DFT results

r2SCAN gives OsSi [Pm-3m] a crystallographic density Dx of 14.33 g/cm³, a cohesive energy (E_coh) of 6.74 eV per atom and a N(EF) of 0.131 per eV per atom. As measured, OsSi (Pm-3m) has a density of 13.98 g/cm³ (CsCl type).
r2SCAN+rVV10 gives brucite-type manganous hydroxide an exfoliation energy (E_exf) of 37.7 meV Å⁻² and an exfoliation energy per unit area without the van der Waals term of 22.4 meV Å⁻².
RPBE predicts that the (101) surface of LuCoSn [Pnma] (remark: on (101), nearest to Co) has a RPBE activation energy for N₂ dissociation from the gas phase of 0.72 eV, an activation barrier Ea for N₂(ads) dissociation calculated with the RPBE functional of 1.74 eV, a RPBE energy of the N₂ dissociation transition state relative to the gas-phase molecule and clean surface of 0.72 eV and a final-state energy EFS for N₂ dissociation (adjacent fragments, RPBE) of -0.38 eV.
r2SCAN predicts that a (1 1 0)-oriented monoclinic Mg₂CoNi₂Si surface [C2/m] has a work function of 3.4 eV.
Our DFT code (PBE) predicts that the gold overlayer separated from the (110) surface of GaAs by 3 planes of BeTe has an n-type Schottky barrier height of 1.31 eV, a decimal logarithm of the density of states at the middle of the band gap of 13.38 per eV and cm² and an interfacial work of separation of 1.09 J/m2.
VASP (PBE, rigid bands) predicts that H|Ge1Si1|Br at −2% strain with 12.5×10¹² electrons per cm² has a Stark shift of the band gap of 40 meV and a capacitance-equivalent oxide thickness of 1.65 nm.
the study of a defect (r2SCAN, against HSE06's band edges) gives a hydrogen interstitial defect in monoclinic Ca₄SiN₄ [P2₁/c] a formation energy of H_i⁺ at the VBM of -0.91 eV and a defect formation energy at mid-gap under the most favorable growth conditions of 0.34 eV.
r2SCAN energies of spin-polarised determinants predicts that the negatively charged NV center in diamond at a strain of (+2%, +2%, −2%) has an E_singlet − E_triplet of 0.26 eV.